compound & space group & case & functional & theoretical widest gap near the Fermi level [eV] & theoretical gap between filled and empty levels [eV] \\
\hline
MgO$_{6}$Zn$_{5}$ & #157 & neutral Mg$_{\mathrm{Zn}}$ defect (site 2 of 2), supercell of 36 atoms & PBE0@PBE & 3.706 & 3.706 \\